{"compound": "tetragonal Ti₂Si", "space_group": "I4/mcm", "system": "(100) facet, 6.1 Å film", "method": "DFT-HSE06", "calculated band gap Eg [eV]": 0.00}
{"compound": "HfTa6Mo2", "space_group": "C2/m", "method": "PET-OMAD-S (machine-learned potential)", "minimum optical phonon frequency ω_min at the Γ point (imaginary modes negative) [cm^-1]": 62.38}